Crystal  Symmetry  Case  Functional  Remark  Result
TiSi(210) slab with one Zr atom substituted at the Ti site 0.8 Å below its Si/Ti-terminated surface  -  axes b < c < a  BEEF-vdW on rescaled rev-vdW-DF2 geometries  the same calculation in rev-vdW-DF2 missed its lab check on pure metals  substitutional formation energy E_form (Zr supplied by solid zirconium, Ti removed to solid titanium) -0.16 eV; segregation energy ΔE_seg referenced to a like site 5.1 Å beneath the surface (negative values favour this site) -0.14 eV
β-phase Si3N4(0001) with surface group densities of 6.0 nm⁻² (NH2) and 6.0 nm⁻² (NH)  -  reaction N-SiCl3* + NH2 → N-SiCl2(NH2)* + Cl (ligand's substitution by a radical; following N-H* + SiCl4 → N-SiCl3* + HCl; the grafted Si is bonded to one NH of the surface), 1.50 nm² slab cell  HSE06-D3(BJ)//r2SCAN+rVV10 with a ωB97M-V cluster correction  not checked against measurements; its electronic state is in doubt  barrier height with respect to the start of the path 0.35 eV; transition-state energy relative to the separated reactants 0.07 eV
HfZrO4  Pc  vacancy of O next to interstitial H, on the O site with 2 Hf + 1 Zr neighbours at a mean 2.11 Å, net spin 1 μB at charge +2 and 0 μB at charge +1, in a metastable form at charge +1  DD-r2SCAN  one charge is never the lowest (negative U); the pair isn't bound at some charges; the host also self-traps holes; such values missed their lab check  vertical emission energy for radiative hole capture at charge state +1 3.54 eV; vertical absorption energy for exciting a valence band electron to the defect at charge +2 5.41 eV
dissociation step *CNH2 → *NH2 + *C on the (111) facet of Pt  -  -  RPBE//rev-vdW-DF2  not checked against measurements  reaction energy E_rxn, non-interacting separate adsorbates 1.07 eV